Task: estimate the r²SCAN shifted to the HSE06 gap + SOC result for CsTl2BiBr6 in R3.
Answer: onset of direct absorption at 1 per μm 2.81 eV, computed onset above band gap 0.04 eV, onset of direct absorption at 10 per μm 3.18 eV, direct absorption at 589 nm 0.00 per μm and efficiency of an ideal solar cell 0.5 μm thick by direct absorption 6.6 %

Task: estimate the r²SCAN+rVV10 shifted to the HSE06 gap result for Pb2Cu3O2(NO3)2(SeO3)2 in Cmc2_1.
Answer: onset of direct absorption at 1 per μm 3.62 eV, computed onset above band gap 0.22 eV, onset of direct absorption at 10 per μm 4.04 eV, direct absorption at 589 nm 0.00 per μm and efficiency of an ideal solar cell 0.5 μm thick by direct absorption 0.8 %

Task: estimate the r²SCAN shifted to the HSE06 gap + SOC result for YAtCl2 in C2/m.
Answer: onset of direct absorption at 1 per μm 3.48 eV, computed onset above band gap 0.18 eV, onset of direct absorption at 10 per μm 3.79 eV, direct absorption at 589 nm 0.00 per μm and efficiency of an ideal solar cell 0.5 μm thick by direct absorption 1.2 %

Q: What does r²SCAN shifted to the HSE06 gap give for CaMoO3(SeO3) in P-1?
A: The onset of direct absorption at 1 per μm is 3.52 eV, the computed onset above band gap is 0.10 eV, the onset of direct absorption at 10 per μm is 4.25 eV, the direct absorption at 589 nm is 0.00 per μm and the efficiency of an ideal solar cell 0.5 μm thick by direct absorption is 1.1 %.